{"compound": "gaseous SeOF⁻", "system": "singlet, anion of: fluorooxoselenium", "method": "ωB97X-D3(BJ)", "harmonic vibrational frequency of mode 1 of 3 (ascending order) [cm⁻¹]": 259, "harmonic vibrational frequency of mode 2 of 3 (ascending order) [cm⁻¹]": 499, "harmonic vibrational frequency of mode 3 of 3 (ascending order) [cm⁻¹]": 880}
{"compound": "(2×1)-reconstructed Si(001) with all other surface sites left bare", "system": "band of the Ge-Cl stretch of Cl bonded to Ge (one mode per cell) at the reacting site before the step Cl* + H* → HCl(g) (at the two atoms of one dimer (Ge-Cl and Ge-H)), lateral cell size 2.4 nm²", "method": "r²SCAN+rVV10", "harmonic normal-mode frequency [cm⁻¹]": 383}
{"compound": "zinc-blende GaAs", "system": "H_i-Si_As associate, charge 0, nearly C3v symmetry, local vibrational mode: the 2nd highest of 6, an asymmetric Ga-Si-Ga stretch", "method": "PBEsol at r²SCAN's lattice", "harmonic vibrational frequency (64-site supercell, single k-point) [cm⁻¹]": 410}
{"compound": "α-cristobalite SiO2(101) with 4.9 single silanols per nm²", "system": "band of the bend of OH bonded to Hf and Si (mixed with the bend of OH bonded to Si; motion of the slab's own bonds; 2 modes per cell) at the reacting site before the step Hf-O-H* + SiH3(NiPr2) → Hf-O-SiH3* + HNiPr2 (earlier: HfCl4 binds at O-H and loses Cl as HCl, then H2O replaces the grafted group's Cl with OH, releasing HCl (three times)), 1.6 nm² cell", "method": "rev-vdW-DF2", "remark": "such values missed their lab check in r2SCAN+rVV10", "intensity-weighted average harmonic wavenumber [cm⁻¹]": 981}
{"compound": "H:Si0.5Ge0.5(100)-2×1 with both atoms of every dimer singly H-terminated", "system": "band of the antisymmetric Hf-Cl stretch of Cl bonded to Hf (2 modes per cell) at the reacting site after the step Si-H* + HfCl4 → Si-HfCl3* + HCl, lateral cell size 1.2 nm²", "method": "rev-vdW-DF2", "remark": "one random arrangement of the alloy; the product may have lower forms", "intensity-weighted average harmonic wavenumber [cm⁻¹]": 384}
{"compound": "β-Si3N4", "system": "V_N-Mg_Si associate, charge +1, Cs symmetry, local vibrational mode: the 2nd highest of 2, mostly of atoms other than the defect's Mg", "method": "RPBE at r²SCAN's lattice", "remark": "may lie within the host's longitudinal optical band", "mode frequency (harmonic) [cm⁻¹]": 1175}
{"compound": "monoclinic HfO2", "space_group": "P21/c", "system": "N on O's site next to Y on Hf's site, charge +4, at a 3-fold site of O, C1 symmetry, local vibrational mode: the 2nd highest of 3, mainly a stretch of O-N", "method": "RPBE at r²SCAN's lattice", "remark": "its lab check passed, but had no case like this", "mode frequency (harmonic) [cm⁻¹]": 1122}
{"compound": "Ru(0001) with no preadsorbed species", "system": "band of the bend of CH bonded to two C and Ru (mixed with the C-C stretch of CH bonded to two C and Ru; the highest in wavenumber of 7 such; one mode per cell) at the reacting site after the step aniline → NHPh* + H* (aniline dissociates at a bond to H), lateral cell size 1.0 nm²", "method": "r²SCAN+rVV10", "remark": "such values missed their lab check in r2SCAN+rVV10; the product may have lower forms", "harmonic normal-mode frequency [cm⁻¹]": 1418, "harmonic freq. (deuterated, H → D) [cm⁻¹]": 1323}
{"compound": "wurtzite ZnO", "system": "H_i-Na_Zn associate, charge 0, Cs symmetry, local vibrational mode: the 4th highest of 4, mostly of atoms other than the defect's H, in a phonon gap", "method": "r2SCAN", "remark": "its lab check passed, but had no case like this", "mode frequency (harmonic) [cm⁻¹]": 332, "harmonic LVM frequency ω after D-for-H substitution at the defect [cm⁻¹]": 326, "harmonic LVM frequency with one ¹⁶O located 0.97 Å from the defect H replaced by ¹⁸O [cm⁻¹]": 320}
{"compound": "saturated AlN(10-10) with one Al–NH2 bond per topmost Al and one N–H bond per topmost N", "system": "band of the symmetric N-H stretch of weakly hydrogen-bonded NH2 bonded to Al (3 modes per cell) at the reacting site after the step N-H* + HfCl4 → N-HfCl3* + HCl, lateral cell size 0.9 nm²", "method": "HSE06-D3(BJ)", "remark": "the product may have lower forms", "intensity-weighted average harmonic wavenumber [cm⁻¹]": 3525}
{"compound": "cubic AlAs", "system": "Si_Al-O_As associate, charge +1, C3v symmetry, local vibrational mode: the 3rd highest of 5, in a phonon gap", "method": "r2SCAN", "remark": "its lab check passed, but had no case like this", "mode frequency (harmonic) [cm⁻¹]": 275, "harmonic vibrational frequency (64-site supercell, single k-point) [cm⁻¹]": 266, "harmonic wavenumber after ¹⁶O → ¹⁸O isotopic substitution of the defect's oxygen [cm⁻¹]": 265}
{"compound": "cubic BAs", "system": "H_i-H_i associate, charge 0, C3v symmetry, local vibrational mode: the highest of 6, mainly a stretch of B-H", "method": "PBEsol at r²SCAN's lattice", "remark": "the cell may be too small", "harmonic vibrational frequency (64-site supercell, single k-point) [cm⁻¹]": 2453}
{"compound": "4H-SiC", "system": "Si_C-C_Si associate, 4H polytype, charge 0, Cs symmetry, local vibrational mode: the highest of 4", "method": "PBEsol at r²SCAN's lattice", "remark": "may lie within the host's longitudinal optical band", "mode frequency (harmonic) [cm⁻¹]": 953}
{"compound": "zinc-blende ZnS(110), with one H2S for each top Zn, a third of them split into SH and H", "system": "band of the wag of SH2 bonded to Zn (mixed with the bend of SH bonded to Zn; rock of SH2 bonded to Zn; the higher in wavenumber of 2 such; one mode per cell), 1.2 nm² cell", "method": "r²SCAN+rVV10", "harmonic normal-mode frequency [cm⁻¹]": 623, "harmonic freq. (deuterated, H → D) [cm⁻¹]": 450}
{"compound": "InGaZnO4", "space_group": "P2/m", "system": "Al_Ga, Ga and Zn ordered in rows, charge 0, Cs symmetry, local vibrational mode: the only one, mainly a stretch of O-Al", "method": "RPBE at r²SCAN's lattice", "remark": "its lab check passed, but had no case like this; may lie within the host's longitudinal optical band", "mode frequency (harmonic) [cm⁻¹]": 713}
{"compound": "Ge(100)-(2×1):H with one H bonded to each Ge of every dimer", "system": "band of the skeletal bend at Mo bonded to Cl, Ge and two O (one mode per cell) at the reacting site after the step Ge-H* + MoO2Cl2 → Ge-MoO2Cl* + HCl, lateral cell size 1.3 nm²", "method": "PBEsol", "remark": "the product may have lower forms", "harmonic normal-mode frequency [cm⁻¹]": 324}
{"compound": "sapphire (Al2O3)", "system": "O_i-C_Al associate, charge -3, C1 symmetry, local vibrational mode: the 2nd highest of 3, mainly a stretch of O-C", "method": "PBEsol at r²SCAN's lattice", "remark": "its lab check passed, but had no case like this", "mode frequency (harmonic) [cm⁻¹]": 1533}
{"compound": "gaseous SiCl2I", "system": "name: dichloroiodosilyl radical", "method": "ωB97X-D3(BJ)", "harmonic vibrational frequency of mode 1 of 6 (ascending order) [cm⁻¹]": 120, "harmonic vibrational frequency of mode 2 of 6 (ascending order) [cm⁻¹]": 135, "harmonic vibrational frequency of mode 3 of 6 (ascending order) [cm⁻¹]": 209, "harmonic vibrational frequency of mode 4 of 6 (ascending order) [cm⁻¹]": 371, "harmonic vibrational frequency of mode 5 of 6 (ascending order) [cm⁻¹]": 545, "harmonic vibrational frequency of mode 6 of 6 (ascending order) [cm⁻¹]": 592}